Computed values

Within DFT (r2SCAN), KLi4Na3O8(0001) in P-3m1, #164 is found to have a surface energy of 0.82 J/m2.
Within r²SCAN+rVV10, Ge11N6Sr14(0 0 1) in Pmmn, #59 is found to have a surface energy of 0.79 J/m2.
Within r²SCAN+U, ilmenite-type CuO3V in R-3, #148 is found to have a theoretical band gap of 0.72 eV.
Ba2O6WZn in Fm-3m, #225 (temperature: 300) was studied in Boltzmann equation in PET-MAD, on a structure that the potential relaxed and DFT didn't, where its share of the lattice thermal conductivity that is tunnelling between modes at 300 K by the Boltzmann equation in a learned potential equals 7.74 %, its share of the heat-carrying phonons' scattering that is by four-phonon collisions at 300 K by the Boltzmann equation in a learned potential equals 11.3 %, its free path beyond which half of the heat is carried at 300 K by the Boltzmann equation in a learned potential equals 10.7 nm, its lattice thermal conductivity along a at 300 K by the Boltzmann equation in a learned potential equals 4.66 W/(m K), its lattice thermal conductivity along b at 300 K by the Boltzmann equation in a learned potential equals 4.66 W/(m K) and its lattice thermal conductivity along c at 300 K by the Boltzmann equation in a learned potential equals 4.66 W/(m K).